Calculated properties

r2SCAN+rVV10 predicts that AgAlSnTe4 (I-4, #82) has an in-plane (ab) hole effective mass of 0.48 m0 and a c-axis hole effective mass of 0.59 m0.
r2SCAN meta-GGA gives Rb2CeCu3F12 (Cm, #8) an effective mass of holes in the a direction of 44 m0 and a hole effective mass along the b axis of 46 m0.
r2SCAN+rVV10 predicts that RbLaZnS3 (Cmcm) has an effective mass of holes in the a direction of 0.77 m0, a hole effective mass along the b axis of 5.4 m0 and a c-axis hole effective mass of 20 m0.
r2SCAN+rVV10 gives BaSrCa2S4 (Imma, #74) a hole effective mass along the b axis of 0.76 m0, an effective mass of holes in the a direction of 0.88 m0 and a c-axis hole effective mass of 1.2 m0.
r2SCAN+rVV10 gives Li2CaRuCl8 (P-1, #2) a c-axis hole effective mass of 2.2 m0 and an effective mass of holes at 13° to the ac-plane normal of 15 m0.
r2SCAN+rVV10 predicts that AgTeBr (P21/m, #11) has a m* of holes at 4° from the c-axis of 0.64 m0, a hole effective mass along the b axis of 0.83 m0 and a hole mass 4° off the bc-plane normal of 1.0 m0.
r2SCAN meta-GGA predicts that Ac(CN2)I (P21/m, #11) has a hole effective mass along the b axis of 0.51 m0 and an effective mass of holes in the a direction of 0.82 m0.
r2SCAN meta-GGA predicts that Y2ZnPdO6 (P21/c, #14) has a hole mass 22° off the bc-plane normal of 2.1 m0, a hole effective mass along the b axis of 2.3 m0 and a hole mass along an axis tilted 3° from [10−1] of 3.3 m0.
r2SCAN+rVV10 gives C18H24I2 (P-1, #2) a hole mass along an axis tilted 6° from [1−10] of 2.2 m0, a m_h at 10° to the (001) plane normal of 5.5 m0 and a hole mass along an axis tilted 8° from [110] of 37 m0.
r2SCAN meta-GGA gives CsMg(NH)(NH2) (Pnma) a hole effective mass along the b axis of 0.70 m0.
r2SCAN+rVV10 predicts that Rb5I4Br (I4/mmm, #139) has an in-plane (ab) hole effective mass of 1.8 m0 and a c-axis hole effective mass of 34 m0.
r2SCAN meta-GGA gives Cs2PaF7 (C2/c) a m_h at 19° to the (001) plane normal of 3.1 m0, a m_h* (19° from a) of 11 m0 and a hole effective mass along the b axis of 13 m0.
r2SCAN meta-GGA gives AgBiOF2 (Cmcm, #63) a c-axis hole effective mass of 1.5 m0 and an effective mass of holes in the a direction of 1.9 m0.
r2SCAN meta-GGA gives Sm3TaO7 (Cmcm, #63) an effective mass of holes in the a direction of 0.98 m0, a hole effective mass along the b axis of 3.1 m0 and a c-axis hole effective mass of 3.5 m0.
r2SCAN+rVV10 predicts that SrSnS2 (Pmc21) has a hole effective mass along the b axis of 0.31 m0, an effective mass of holes in the a direction of 0.39 m0 and a c-axis hole effective mass of 0.45 m0.
r2SCAN meta-GGA predicts that Ce2PuTaN6 (P21/c, #14) has a hole effective mass along the b axis of 1.9 m0, a m_h* (11° from a) of 2.3 m0 and a m_h at 11° to the (001) plane normal of 3.9 m0.
r2SCAN meta-GGA gives InSb4F13 (I-4, #82) an in-plane (ab) hole effective mass of 13 m0 and a c-axis hole effective mass of 20 m0.
r2SCAN meta-GGA predicts that KGaAs2O7 (P-1, #2) has a m_h at 2° to the (001) plane normal of 5.0 m0, a hole effective mass at 11° from the b axis of 8.0 m0 and a hole mass 18° off the bc-plane normal of 14 m0.
r2SCAN+rVV10 predicts that C12H8Cl2N2 (P21/c, #14) has a hole effective mass along the b axis of 7.8 m0 and a m_h at 10° to the (001) plane normal of 34 m0.
r2SCAN+rVV10 predicts that YSbSe3 (R-3, #148) has an in-plane (ab) hole effective mass of 0.96 m0 and a c-axis hole effective mass of 0.43 m0.
r2SCAN+rVV10 gives C4H20N4O6P2Zn (P21/c, #14) a m_h at 14° to the (001) plane normal of 1.3 m0 and a m_h* (14° from a) of 4.3 m0.
r2SCAN+rVV10 gives LiBaPuS3 (P21/m, #11) a hole effective mass along the b axis of 0.39 m0, an effective mass of holes in the a direction of 1.4 m0 and a m_h* (⊥ ab plane) of 21 m0.
r2SCAN+rVV10 predicts that C8H12I2 (C2/c, #15) has a hole mass 2° off the bc-plane normal of 1.8 m0, a hole effective mass along the b axis of 2.5 m0 and a m* of holes at 2° from the c-axis of 8.8 m0.
r2SCAN+rVV10 gives C17H14O7 (P-1, #2) a m_h* (14° from a) of 1.6 m0, a m_h at 18° to the (001) plane normal of 5.1 m0 and an effective mass of holes at 4° to the ac-plane normal of 6.6 m0.
r2SCAN+rVV10 predicts that Sc(NH3)3Cl3 (P-1) has a hole mass along an axis tilted 17° from [01−1] of 2.7 m0, a hole mass along an axis tilted 6° from [1−1−1] of 8.7 m0 and a hole mass along an axis tilted 27° from [110] of 25 m0.
r2SCAN meta-GGA gives AgCdAsO4 (Fdd2) a hole effective mass along the b axis of 2.1 m0, an effective mass of holes in the a direction of 5.8 m0 and a c-axis hole effective mass of 17 m0.
r2SCAN+rVV10 predicts that Ag2MgCl6 (P21/c) has a hole effective mass along the b axis of 2.2 m0, a m_h* (11° from a) of 5.5 m0 and a m_h at 11° to the (001) plane normal of 16 m0.
r2SCAN+rVV10 predicts that SnSe (P21/m, #11) has a hole effective mass along the b axis of 0.088 m0, a m_h* (7° from a) of 0.16 m0 and a m_h at 7° to the (001) plane normal of 0.44 m0. Experiment gives SnSe (orthorhombic, distorted NaCl, Pnma) a hole mass of 0.15 m_e.
r2SCAN meta-GGA predicts that LiErO2 (P21/c) has a hole mass along an axis tilted 3° from [101] of 1.0 m0, a hole effective mass along the b axis of 1.1 m0 and a hole mass along an axis tilted 2° from [10−1] of 25 m0.
r2SCAN meta-GGA gives Tl3BiF6 (C2/m, #12) a m_h at 2° to the (001) plane normal of 0.63 m0, a m_h* (2° from a) of 0.74 m0 and a hole effective mass along the b axis of 1.0 m0.
r2SCAN+U predicts that VO2 (I4/m, #87) has an in-plane (ab) hole effective mass of 2.7 m0 and a c-axis hole effective mass of 1.2 m0.
r2SCAN meta-GGA predicts that Ag3Mg2F7 (I4/mmm) has an in-plane (ab) hole effective mass of 5.5 m0.